Within r²SCAN, Cu8 Ga6 Ni1 (No. 148) is found to have a calculated band-gap energy of 0.00 eV.
Cl3 K1 Mn1 (No. 127) was studied in HSE (remark: not the ground state), where its calculated band-gap energy equals 3.93 eV.
Within HSE, the (101) surface of Y5Pd4In (P4/mmm) (13.7 Å film) is found to have a calculated band-gap energy of 0.00 eV.
Mn4 Nb1 P2(001) (No. 136) (3.6 Å film) was studied in HSE, where its calculated band-gap energy equals 0.00 eV.
Ta5 Ti1 W6(001) (No. 71) (13.6 Å film) was studied in r²SCAN+SOC, where its calculated band-gap energy equals 0.00 eV.
Within r²SCAN, Co3 Ir2 Rh1(112̄0) (No. 156) (5.3 Å film) is found to have a calculated band-gap energy of 0.00 eV.
C1 S1 V2(112̄0) (No. 166) (9.1 Å film) was studied in GGA-PBEsol, where its calculated band-gap energy equals 0.00 eV.
An ultrathin sheet of Ni1 S3 Sn1 Ti1 (No. 11) (1 layer) was studied in r²SCAN, where its calculated band-gap energy equals 0.00 eV.
N1 Zr1 (No. 189) was studied in MS0, where its calculated band-gap energy equals 0.00 eV. Measurements on N1 Zr1 (phase not stated) find a band gap of 0 eV (metallic, no gap).
Within HSE06+D3(BJ), an ultrathin sheet of Mo3 Re1 S10 Ta1 (No. 8) (2 layers) is found to have a calculated band-gap energy of 0.78 eV.
Ge3 Mo1 Si1 W1(010) (No. 8) (9.8 Å film) was studied in HSEsol, where its calculated band-gap energy equals 0.00 eV.
In3 Sn1(100) (No. 139) (7.0 Å film) was studied in HSE, where its calculated band-gap energy equals 0.00 eV.
Ca1 Ge1 Rh1 Si2(100) (No. 107) (8.3 Å film) was studied in r²SCAN, where its calculated band-gap energy equals 0.00 eV.
Mo1 Sn5(100) (No. 140) (7.1 Å film) was studied in HSE, where its calculated band-gap energy equals 0.00 eV.
Within HSE, Al3 As8 Ga1 Sr6 (No. 1) is found to have a calculated band-gap energy of 1.74 eV.
Within HISS, the (11-20) surface of CdHg2Zn2Se5 (R3m) (8.4 Å film) is found to have a calculated band-gap energy of 2.21 eV.
Within HSE, a (010) surface slab of Ba2 In1 P1 Pb1 (about 10 Å thick (on the ordered crystal's own axes)) is found to have a calculated band-gap energy of 0.44 eV.
The (11-20) surface of Ta3WC3 (R3m) (6.1 Å film) was studied in HSE, where its calculated band-gap energy equals 0.00 eV.
The (11-20) surface of Ga3B2NP4 (R3m) (6.9 Å film) was studied in HISS+SOC, where its calculated band-gap energy equals 1.92 eV.
Bi1 In1 Mg1(110) (No. 216) (5.0 Å film) was studied in HSE, where its calculated band-gap energy equals 0.15 eV.
SiGe (Cm) was studied in r²SCAN, where its calculated band-gap energy equals 0.70 eV. When Si0.5Ge0.5 (alloy, amorphous) is measured, the optical gap is 1.45 eV (film, hydrogenated a-Si,Ge:H, about 50 at.% Ge, glow discharge, Tauc plot).
Within r²SCAN+D3(BJ)-ATM, Al1 C1 V2(112̄0) (No. 160) (7.2 Å film) is found to have a calculated band-gap energy of 0.00 eV. In experiments on bulk Al1 C1 V2 (MAX phase, P63/mmc), the band gap is 0 eV (a metal, no gap).
ordered K₀.₈Na₀.₂At(112̄0) (No. 166) (10.0 Å film) was studied in HSEsol, where its calculated band-gap energy equals 3.58 eV.
Cl1 Cs1 O3(112̄0) (No. 160) (9.5 Å film) was studied in HSE06@PBE, where its calculated band-gap energy equals 6.60 eV.